* fluorinated m-HfO$_{2}$(-111) (18.3 F nm⁻²) after 4.6 nm⁻² O → 2 F exchanges, one impact of a neutral 25 eV Ar atom, 0° incidence (along the normal), aimed 0.1 Å from the top Hf atom, passing an F 1.2 Å above the top at 1.35 Å and another F 1.0 Å above the top at 1.67 Å, slab temperature 0 K: r2SCAN molecular dynamics (remark: not checked against measurements; one trajectory, not a mean) Ar reflection angle (from the surface normal) 21 °, scattering angle θ of reflected argon (from the direction of incidence) 159 °